First-principles data

orthorhombic ZrSi(010) grown on orthorhombic GeS(100) was studied in r2SCAN+rVV10, where its shortest interfacial contact distance equals 2.54 angstrom and its interface dipole potential equals 0.06 eV. the ZnS0.625Se0.125Te0.25–ZnxMg1−xS (x = 0.1875) heterointerface on GaAs(001) was studied in HSE06 + SOC, where its electron barrier from ZnS0.625Se0.125Te0.25 into Zn0.1875Mg0.8125S equals 0.349 eV, its hole barrier from ZnS0.625Se0.125Te0.25 into Zn0.1875Mg0.8125S equals 1.618 eV, its theoretical band gap Eg of ZnS0.625Se0.125Te0.25 equals 2.192 eV and its theoretical band gap Eg of Zn0.1875Mg0.8125S equals 4.159 eV.